First-principles data

Q: What does hybrid DFT (HSE06) give for the Co3Ga (1 0 0) surface (I4/mmm) (5.4 Å thick layer)?
A: The magnetic moment is 1.28 μB/atom.

Q: What does v2-sregTM give for NdAlH6 (R-3m)?
A: The magnetic moment is 0.38 μB/atom.

Task: estimate the r²SCAN+D3(BJ)-ATM result for the Na2TaVSe4 (11-20) surface (P-6m2) (3.5 Å thick layer).
Answer: magnetic moment 0.25 μB/atom

Q: What does TASK give for a 2D sheet of PbMn2Br6 (C2/m) (layer count 1)?
A: The magnetic moment is 1.11 μB/atom.

Q: What does DFT-PBEsol give for Fe2Co5Ni2Si (P4/mmm)?
A: The magnetic moment is 1.20 μB/atom.

Q: What does DFT (r2SCAN) give for the MnPd2Ga (1 0 0) surface (I4/mmm) (4.0 Å thick layer)?
A: The magnetic moment is 1.17 μB/atom.

Task: estimate the mBEEF result for YbNiC2 (Amm2) (remark: 4f moments left out).
Answer: magnetic moment 0.00 μB/atom

Q: What does DFT-PBEsol give for RuCo4Ga3 (P4/mmm)?
A: The magnetic moment is 0.13 μB/atom.

Task: estimate the hybrid DFT (HSE06) result for the Mo2IrNiGe2 (0 0 1) surface (P-4m2) (18.9 Å thick layer).
Answer: magnetic moment 0.33 μB/atom

Task: estimate the optB86b-vdW result for the MnSn (10-11) surface (P6/mmm) (4.2 Å thick layer).
Answer: magnetic moment 1.76 μB/atom

Q: What does rev-vdW-DF2 give for ZrTiI5Br (Cm) (remark: doubtful: the k-mesh, or the interpolation on it, may be too coarse)?
A: The magnetic moment is 0.10 μB/atom.

Q: What does DFT-PBEsol give for Nb2TiVS5O3 (Cm)?
A: The magnetic moment is 0.17 μB/atom.

Q: What does DFT (r2SCAN) give for the (11-20) surface of SrRh2O6 (P-31m) (10.4 Å film)?
A: The magnetic moment is 0.22 μB/atom.

Q: What does sX-LDA give for the MnSbS2Cl (0 1 0) surface (Pnma) (5.7 Å thick layer) (remark: not the ground state)?
A: The magnetic moment is 1.00 μB/atom.

Q: What does hybrid DFT (HSE06) give for the Y6MnAs2 (10-10) surface (P-62m) (6.7 Å thick layer)?
A: The magnetic moment is 0.24 μB/atom.

Task: estimate the vdW-DF-C09 result for the Ni8Sb (1 0 1) surface (I4/mmm) (12.9 Å thick layer).
Answer: magnetic moment 0.26 μB/atom

Q: What does DFT (r2SCAN) give for the (0001) surface of Mn2Ga2Si (P-3m1) (10.0 Å film)?
A: The magnetic moment is 1.01 μB/atom.

Q: What does LDA+SOC give for FeCoPt2O6 (Cmmm)?
A: The magnetic moment is 0.49 μB/atom.

Q: What does mTASK give for the Mn3Al2B2 (1 0 0) surface (Cmmm) (5.7 Å thick layer) (remark: doubtful: the cells may differ in a second way, such as a distortion that only some of them made, so their differences needn't come from the stated change)?
A: The magnetic moment is 1.31 μB/atom.

Q: What does hybrid DFT (HSE06) give for the (111) surface of Rh3Ni (Pm-3m) (10.7 Å film)?
A: The magnetic moment is 0.82 μB/atom.

Task: estimate the DFT (r2SCAN) result for the L12-ordered CoPt3 (1 1 1) surface (6.6 Å thick layer) (remark: doubtful).
Answer: magnetic moment 0.79 μB/atom

Task: estimate the r²SCAN+rVV10 result for Cs2RbFeF6 (Fm-3m).
Answer: magnetic moment 0.50 μB/atom

Q: What does PBEsol+SOC give for KCeSe4 (P4/nbm) (remark: doubtful: the run may have ended in a false, metastable or unconverged electronic or spin state)?
A: The magnetic moment is 0.16 μB/atom.

Q: What does hybrid DFT (HSE06) give for InNiO3 (Pnma)?
A: The magnetic moment is 0.20 μB/atom.